First-principles data

| Formula | Symmetry | System | Functional | Remark | Result |
|---|---|---|---|---|---|
| amorphous multicomponent oxide with In, Ga and Zn cations in a mole ratio of 3:1:1 | - | O atom (neighbours Ga at 1.90 Å (which has 4 O), In at 2.22 Å (6 O), In at 2.32 Å (6 O)), quenched, defect-free, sample ID 4, 1 eV broadening applied, energy calibrant: measured ZnO peak | LAK with a full core hole on r²SCAN geometries | such values missed their lab check; a learned potential made the glass | E_onset (O K-edge, σ = 0.25 Mb) 531.59 eV; centroid energy of the O K-edge absorption spectrum between 528 and 548 eV 538.10 eV; position of the 1st of 3 absorption peaks at the O K edge 533.5 eV; O K-edge absorption peak energy (2nd of 3 peaks) 537.2 eV; E_peak (O K-edge absorption, peak 3 of 3) 543.5 eV |
| amorphous ternary oxide containing gallium and zinc in a mole ratio of 1 to 1 | - | O atom (neighbours Zn at 1.92 Å (which has 4 O), Zn at 1.93 Å (5 O), Zn at 1.99 Å (4 O), Zn at 2.07 Å (4 O); 2.49 Å from the defect) at interstitial H (charge 0; as H on metal; nearest metals Zn at 1.7 Å, Zn at 2.4 Å, Ga at 2.6 Å, Zn at 2.9 Å and Ga at 3.0 Å) | r²SCAN | a learned potential made the glass; this form is never the stable one in HSE06 | s-channel spin population in the atom's projector augmented-wave sphere 0.005 electrons; np↑ − np↓ within the atomic PAW sphere 0.114 electrons |
| low-density amorphous structure of InGaZnO4 at 5.24 grams per cubic centimetre | - | Zn atom (bonded to 4 O; 3.93 Å from the defect) at interstitial H (charge -1; as H on metal; nearest metals In at 1.7 Å, Ga at 3.1 Å, Ga at 3.5 Å, Zn at 3.7 Å and Ga at 3.7 Å) | r²SCAN | not checked against measurements; a learned potential made the glass; usually not the lowest form at this charge; without the cell's charged background, about 0.2 eV higher per unit of positive charge; with the core hole its sign may differ | ΔEB(Zn 1s, initial state) with respect to the pristine-film Zn average -0.16 eV; initial-state ΔBE(Zn 1s) vs. the same atom without the defect 0.00 eV |
| gas-phase reaction SnH2(NMe3) → SnH2 + NMe3 | - | - | PBE0-D3(BJ) | not checked against measurements | bond strength as the dissociation enthalpy at T = 298 K 102.9 kJ mol⁻¹; reaction entropy change at 298 K, 1 bar 146 J/(mol K) |
| interfacial H in the Mo(110)/SiO2(0001) coincidence interface (crystalline SiO2, α-quartz structure, O-terminated) | - | 1 solute per 1.19 nm², 17:6 surface unit cell match, twist angle 4.7°, SiO2 strain -0.9% and -4.3% | GGA-PBEsol | not checked against measurements; an idealized interface, with no sites tried inside the SiO2; the partner has distorted | energy change on moving the solute from an interstitial site in bulk Mo to the most stable segregation site -1.02 eV |
| removal of one neutral chlorine atom from GaCl2(AsH3)⁺ in vacuum to leave GaCl(AsH3)⁺ | - | - | ωB97M-V//ωB97X-D3(BJ) | not checked against measurements | dissociation energy (T = 0 K) 3.87 eV |
| isolated neutral Ga–Ba atom pair | - | collision treated classically, repulsive wall only, lowest state found, as a function of relative translational energy | scalar-relativistic CCSD(T) | not checked against measurements | cross section for momentum transfer at an energy of 100 eV 4.97 Å²; cross section for momentum transfer at an energy of 300 eV 3.03 Å²; cross section for momentum transfer at an energy of 1000 eV 1.68 Å²; cross section for momentum transfer at an energy of 3000 eV 0.883 Å² |
| non-crystalline Al3O3N | - | one Ar atom, at the bottleneck of one cell, ring of 7 Al, 2 N and 5 O atoms, centered 0.81 Å from the nearest atom of the unperturbed glass, shortest Ar–Al distance 2.39 Å | r²SCAN on r²SCAN+rVV10 geometries | not checked against measurements; a learned potential made the glass; bonds of the glass change; a lower path may be missing | activation energy for permeation, from the gas phase to the top of the easiest path through the glass 5.88 eV; activation energy for diffusion, from the most stable site to the top of the easiest path through the glass 4.62 eV |
| amorphous multicomponent oxide with In, Ga and Zn cations in a mole ratio of 5:1:3 | - | O atom (neighbours Ga at 1.84 Å (which has 5 O), In at 2.10 Å (5 O), In at 2.11 Å (5 O)), quenched, defect-free, sample ID 4, 1 eV broadening applied, energy calibrant: measured ZnO peak | r²SCAN with half a core hole | not checked against measurements; a learned potential made the glass | X-ray absorption cross-section σ at O K-edge peak 1 of 3 0.59 Mb; peak absorption cross section at the oxygen K edge (2nd peak out of 3) 0.95 Mb; oxygen K-edge X-ray absorption cross section at peak 3 of 3 1.05 Mb |
| Σ59 (7-13) symmetric [11-2] tilt boundary in fcc gold | - | - | r²SCAN | not checked against measurements; a lower structure may exist | work of separation (W_sep) 1.74 J/m2 |
| otherwise H-covered Si(110) | - | reaction PH2C(CH3)3(g) → PHC(CH3)3* + H* (dissociative adsorption) at two bonded surface atoms (bare Si and bare Si), 1.25 nm² cell | r²SCAN+rVV10 | - | change in activation energy on including ZPE, with the adsorbed state as the initial state -0.11 eV; ZPE correction to the apparent activation barrier, measured from the separated reactants -0.06 eV; ΔE_ZPE of adsorption, prior to reaction 0.05 eV; difference in zero-point energy between the product and the separated reactants (product minus reactants) 0.01 eV |
| 4H-SiC | P63mc | manganese at the silicon position (Mn_{Si}), 4H polytype, charge 0, spin 3/2, on the hexagonal site of Si, about C3v symmetry, nucleus: C with 3 Si at 1.84 to 1.85 Å and 1 Mn at 2.00 Å, 2.0 Å from the atom with the most spin | PBEsol on HSE06 geometries | may be spin-contaminated | isotropic ¹³C hyperfine coupling constant 1.36 MHz; ¹³C anisotropic hyperfine parameter b (A∥ = a + 2b) 2.95 MHz; integrated spin magnetization in the atom's Voronoi volume 0.090 electrons |
| elementary step HCOOH* → COOH* + H* on O-covered Mo(110) with 6.2 preadsorbed O atoms per nm² | - | A = 1.12 nm² | optB88-vdW//rev-vdW-DF2 | the same calculation in rev-vdW-DF2 missed its lab check on clean surfaces' barriers; the layer rearranges into a higher form than its reference, and a lower one may exist; the barrier may be too high, as the path starts above the reactants' lowest state | activation energy from the adsorbed reactant 0.44 eV |
| ordered Hf0.5Zr0.5O2 | Pc | zirconium–oxygen divacancy (V_{Zr}–V_{O}), polar orthorhombic phase, Hf and Zr in alternate (001) planes, charge -1, spin 1/2, on the O site with 1 Hf and 2 Zr at a mean 2.11 Å, about C1 symmetry, nucleus: Hf with 7 O at 2.04 to 2.26 Å, 2.09 Å from the atom with the most spin | HSE | this charge is never the stable one; the isotropic part lacks core polarization | smallest-magnitude principal value of the ¹⁷⁷Hf hyperfine tensor -21.6 MHz; principal component of A(¹⁷⁷Hf) with the second-largest magnitude -22.9 MHz; largest-magnitude principal value of the ¹⁷⁷Hf hyperfine tensor -23.6 MHz |
| β-Si3N4 | P63/m | carbon interstitial (C_{i}), charge +4, atom: C with 3 N at 1.33 to 1.38 Å and 2 Si at 2.16 Å, part of the defect | r²SCAN | - | ground-state Bader charge of C 1.52 e |
| h-BN | - | silicon at the boron position (Si_{B}) | HSE | a charge may not be stable; this method missed its lab check on levels | emission linewidth at room temperature for hole capture by the 0 charge state 0.91 eV |